Calculated properties

| Compound | Space group | System | Functional | Remark | Result |
|---|---|---|---|---|---|
| F-terminated m-ZrO2(-111) (18.0 F nm⁻²) | - | ligand transfer F* + GeCl4 → Cl* + GeFCl3, which hands Cl to a top Zr atom (originally bonded to 5 F and 3 O), 1.33 nm² cell | RPBE//r2SCAN+rVV10 | r2SCAN+rVV10 missed its lab check on barriers; a higher saddle may lie on the way; the starting site has a lower form; the surface is metastable, as it has a lower form | activation energy E_a, referenced to the adsorbed state 1.90 eV; apparent activation barrier relative to the separated reactants 2.24 eV; reverse activation energy from the adsorbed products 0.24 eV; overall energy barrier, desorption included (largest energy rise from any state to any later state) 2.24 eV |
| clean Ge(001)-2x1 | - | reaction Bi (adatom) + Ge (top layer) → Bi (top layer) + Ge (adatom) (an adatom's exchange into the top layer), 2.56 nm² cell | rev-vdW-DF2//r2SCAN+rVV10 | not checked against measurements | reaction energy ΔE 0.01 eV |
| Cu | Fm-3m, No. 225 | freestanding NW (wire axis ∥ [110], D = 0.63 nm), 7 atoms per repeat | r²SCAN | - | mean bond-length relaxation (d_relaxed − d_ideal)/d_ideal from the ideal cut -1.9 %; maximum internuclear distance across the wire 4.9 Å |
| gaseous Ru(Me-amd) | - | name: (N,N'-dimethylacetamidinato)ruthenium | ωB97M-V//ωB97X-D3(BJ) | a ground state's spin is unsure; not a one-electron transition, so may not be a spectrum's first strong band | Ru 4d character of the vertically ionized orbital 66 %; N 2p character of the vertically ionized orbital 18 %; N 2s character of the vertically ionized orbital 6 %; residual weight of the vertically ionized orbital after projecting out the occupied free-atom shells 7 %; root-mean-square radius of the orbital emptied on vertical ionisation 1.6 Å |
| amorphous SiN:H network in which H makes up 20% of the atoms (Si44N62H26 cell) | - | one He atom, at one cell's bottleneck, in a ring of 6 Si and 6 N atoms, centred 1.3 Å from the nearest atom of the undisturbed glass, closest contact He to H 1.67 Å, at the transition state | r2SCAN+rVV10 | the glass is a bond-switching model | highest harmonic eigenfrequency of the guest with the glass immobilised 750 cm-1; 2nd highest harmonic normal-mode frequency of the gas species with the glass network fixed 450 cm-1 |
| ordered In0.75Al0.25As | P-43m, No. 215 | Cu_Al center, an ordered alloy | r2SCAN+rVV10 | - | Bader charge on Cu for defect charge state q = -1 0.29 e; Bader charge on Cu for defect charge state q = -2 0.22 e |
| monoclinic HfO2(001) film with Ti3AlC(001) top and bottom electrodes | - | O atom (bonded to 2 Hf at 2.02 to 2.04 Å and 1 La at 2.45 Å; bonded to the added La; 4.9 Å into the monoclinic HfO2(001) from the electrode's outer plane) at La on Hf's site (2.8 Å into the monoclinic HfO2(001) from the electrode's outer plane) in a stack | PBEsol ΔSCF on r2SCAN geometries | atoms' shifts narrowly missed their lab check; one small model of the interface; the stack's own moments are left out; the shift's zero is unsure by a few tenths of an eV | O 1s binding energy shift referenced to the average in defect-free monoclinic HfO2(001) at 3–5.5 Å from the metal -0.61 eV; initial-state term of ΔE_B(O 1s) relative to the mean E_B at 3–5.5 Å from the metal in defect-free monoclinic HfO2(001) -0.60 eV; final-state (screening) component of the O 1s binding-energy shift with respect to the mean peak position 3–5.5 Å from the metal in monoclinic HfO2(001) without the defect -0.01 eV |
| free-standing GeO2 in the rutile structure (P42/mnm, (110) slab, thickness = 4 cation layers) | - | 2×1 cell, with 1 NH3 taken up on each face per 36 Å² cell | one-shot HSE06 on r2SCAN+rVV10 orbitals and geometries | this method missed its lab check; sensitive to the arrangement of H; the k-mesh can miss a band edge | depth of the bulk valence band maximum below the average of the two surface vacuum levels 6.78 eV |
| gaseous ZnH(SiH3) | - | name: hydrido(silyl)zinc | binary-encounter-Bethe (BEB) theory on Hartree-Fock orbitals with an ωB97M-V threshold | not checked against measurements | electron-impact ionization rate constant (Maxwellian EEDF, T_e = 2 eV) 2.9e-16 m³/s; electron-impact ionization rate constant (Maxwellian EEDF, T_e = 3 eV) 2.2e-15 m³/s; electron-impact ionization rate constant (Maxwellian EEDF, T_e = 5 eV) 1.3e-14 m³/s; electron-impact ionization rate constant (Maxwellian EEDF, T_e = 10 eV) 6.4e-14 m³/s |
| epitaxial Cu strained to the in-plane lattice of Ir(111) | - | - | r2SCAN+rVV10 | this method missed its lab check on wetting | incremental formation energy per atom of layer 1 vs. unstrained bulk metal (negative values indicate wetting) -0.19 eV; energy change per atom on transferring metal from its unstrained bulk to monolayer 2 -0.01 eV; energy change per atom on transferring metal from its unstrained bulk to monolayer 3 0.08 eV; change in surface energy on adding the first monolayer, relative to the bulk metal -0.47 J m⁻²; −E_ads per atom for the first monolayer, relative to free atoms (positive = bound) 4.32 eV; E_buried − E_overlayer per film atom, for the first monolayer under the top substrate layer 0.33 eV |
| w-ZnO with 8.33% Y and 4.17% compensating vacancies on the cation sublattice | - | stress-free, one quasi-random Zn42Y4O48 cell | LDA | the same calculation in HSE06 missed its lab check | calculated band gap (counting any defect levels) 1.00 eV |
| gas-phase reaction Rh(acac)3 → Rh(acac)2(CH3) + CH3C(O)CHCO | - | acac: acetylacetonate | ωB97M-V//PBE0-D3(BJ) | not checked against measurements | enthalpy of reaction at 298 K 198.2 kJ/mol |
| amorphous silicon oxycarbide with 9% C and no H (modelled as Si42C10O64) | - | one N2 molecule, at one cell's bottleneck, in a ring of 10 Si, 1 C and 9 O atoms, centred 2.35 Å from the nearest atom of the undisturbed glass, closest contact N to O 2.56 Å | PBE0-D3(BJ) on r2SCAN+rVV10 geometries | not checked against measurements; the glass is a bond-switching model; for the intact gas, which may also react with the glass | gas permeation barrier, taken as the maximum insertion energy along the easiest path through the glass with respect to the free gas 0.62 eV; bottleneck energy of the easiest diffusion path through the glass, relative to the most stable site 0.94 eV |
| fluorinated (10-10) facet of wurtzite-phase ZnO carrying 11.9 F per square nanometre | - | ligand transfer F* + TiCl4 → Cl* + TiFCl3, which hands Cl to a top Zn atom (originally bonded to 4 F and 1 O), 1.34 nm² cell | r2SCAN+rVV10 | not checked against measurements; the surface is metastable, as it has a lower form | E_rxn, isolated reactants to isolated products -0.79 eV; energy change from the separated reactants to the products as adsorbed, desorption not included -0.77 eV |
| initially bare Si(100), with buckled dimers (p(2×2)), after adding 13.5 F per nm² | - | one impact of a neutral 25 eV Ar atom, incident along the normal, on a line that passes 0.72 Å from F 1.0 Å above the top and 1.81 Å from Si 0.2 Å below the top, slab at 0 K | r2SCAN+rVV10 on r2SCAN geometries | not checked against measurements; one trajectory, not a mean | total-energy difference, final state (relaxed slab, departed species at rest) minus initial state (undisturbed slab, free projectile) 2.85 eV |
| beta-Si3N4 | P63/m | Si on N's site next to interstitial O, charge 0, spin 1/2, on the N site with 3 Si at a mean 1.74 Å, about C1 symmetry, nucleus: Si with 4 N at 1.72 to 1.82 Å, 3.0 Å from the atom with the most spin | PBEsol on HSE06 geometries | this charge is never the stable one | ∫(ρ↑ − ρ↓) dV over the atom's Voronoi cell 0.010 electrons |